First-principles data

At the HISS level, an antimony-on-zinc substitution (SbZn) in ZnWO4 (zinc tungsten oxide) (space group P2/c) (on 1 of 4 sublattice sites) (remark: doubtful) shows a calculated largest energy gap near the Fermi level of 1.773 eV.

According to r2SCAN+D4, InAl2P2As (space group I-4m2) has a harmonic average of the effective mass of holes over crystal directions of 0.284 m0.

At the MS-B86bl level, a neutral Ba interstitial in Ba4SrAu2O8 (space group I4/mmm) (30-atom cell) (remark: doubtful: the run may have ended in a false, metastable or unconverged electronic or spin state) shows a total spin magnetic moment of the cell of 0.079 μ_B and a maximum local spin moment of 0.017 μ_B.

At the PET-OMat-S (machine-learned potential) level, AgCdGaTe3 (space group Cc) shows an E_form of -0.33 eV/atom.

At the r²SCAN level, a zinc-on-copper substitution (ZnCu) in TbCu4In (space group F-43m) (on 1 of 16 sublattice sites) (remark: doubtful: it includes the strain energy of another functional's geometry) shows an energy of substitution of 0.18 eV.

According to HSE, a lead-on-gallium substitution (PbGa) in LaPd4Ga (space group Cmmm) (on 1 of 6 sublattice sites) has an energy of substitution of 1.24 eV.

At the GGA-PBEsol level, neutral boron on the cobalt site (BCo) (3-fold site) in CeCo12B6 (space group R-3m) (38 atoms per supercell) shows an average outward relaxation of the first-neighbor shell around the defect of -0.052 angstrom and a maximum host-atom displacement Δr_max of 0.149 angstrom.

According to rev-vdW-DF2, Co7Ge3Si (space group P3m1) has a D(E) averaged from about 0.4 eV below to about 0.4 eV above E_F of 1.165 states/eV per atom, a spin polarization P close to the Fermi level of -19.12 % and a maximum local spin moment of 0.825 μ_B.

According to AM05, Ta2Re3W2 (space group Cm) (remark: doubtful: it includes the strain energy of another functional's geometry) has a mixing enthalpy with respect to C2/m Ta2W5 and C2/m Ta2Re5 of -45.06 meV/atom.

According to GGA-PBEsol, neutral aluminum on the yttrium site (AlY) (12-fold site) in Y3Co2Al9 (space group C2/m) (28 atoms per supercell) (remark: doubtful: it relaxed to a cell whose proportions differ from the given one's by over 8%) has a D(E) averaged from about 0.4 eV below to about 0.4 eV above E_F of 0.427 states/eV per atom.

According to WC, the (11-20) surface plane of Ba2AuN (space group R-3m) (slab thickness = 18.0 Å) has an electron affinity χ of 1.63 eV.

At the GGA-PBEsol level, PrRuSi2 (space group P2_1/m) shows a minimum interatomic distance of 2.337 angstrom.

At the PBE0 level, neutral aluminum on the gallium site (AlGa) (site 4 of 4) in InGa4Al2As7 (space group R3m) (42 atoms per supercell) shows a calculated largest energy gap near the Fermi level of 1.776 eV and a calculated E_LUMO − E_HOMO of 1.776 eV.

According to GGA-PBEsol, the (11-20) surface plane of RbGdO2 (space group R-3m) (slab thickness = 7.0 Å) has a magnetization M of 1.75 Bohr magnetons per atom.

According to HSE, an antimony-on-titanium substitution (SbTi) in D022 titanium trialuminide (with 11.1% antimony) has a D(E) averaged from about 0.4 eV below to about 0.4 eV above E_F of 0.296 states/eV per atom.

At the r²SCAN level, the neutral silver self-interstitial (Ag_{i}) in Ag3CuF8 (space group R-3m) (24 atoms per supercell) shows a maximum host-atom displacement Δr_max of 0.332 angstrom.

At the PET-OMat-S (machine-learned potential) level, the (010) surface plane of Ca3Al2Ge4 (space group C2/m) (slab thickness = 8.2 Å) shows a γ_surf of 0.81 J m-2.

According to GGA-PBEsol, the (100) surface plane of D022 VPt3 (slab thickness = 5.8 Å) has a magnetization M of 0.33 Bohr magnetons per atom.

At the r2SCAN-L level, a neutral vacancy on the copper sublattice (VCu) in ZrCu4Zn (space group F-43m) (24 atoms per supercell) shows a D(E) averaged from about 0.4 eV below to about 0.4 eV above E_F of 0.413 states/eV per atom.

At the PBEsol+DMFT level, a magnesium-on-indium substitution (MgIn) (next to 6 Cu) in CoCuIn2 (space group P6/mmm) (on 1 of 18 sublattice sites) shows a largest lasting magnetic moment of any d shell in the paramagnetic regime of 0.819 μ_B and a maximum short-time (τ = 0) d-shell moment of 1.567 μ_B.

At the r²SCAN level, a neutral Te vacancy (site 1 of 2) in Sc4BiTe2Se (space group P2/m) (32-atom cell) shows a D(E) averaged from about 0.4 eV below to about 0.4 eV above E_F of 0.605 states/eV per atom.

According to rVV10, an isolated sheet of Mo5S7SeTe2 (space group Cm) (number of layers: 2) has a cleavage energy E_cl of 0.47 J m-2.

At the PBEsol+D3 level, the (11-20) surface plane of HgSbP (space group P3m1) (slab thickness = 3.8 Å) (remark: doubtful: it includes the strain energy of another functional's geometry) shows a γ_surf of 0.60 J m-2.

According to GGA-PBEsol, the (110) surface plane of CsAlSe2 (space group Ama2) (slab thickness = 11.0 Å) (remark: doubtful: the cells may differ in a second way, such as a distortion that only some of them made, so their differences needn't come from the stated change) has an ionization potential of 5.15 eV.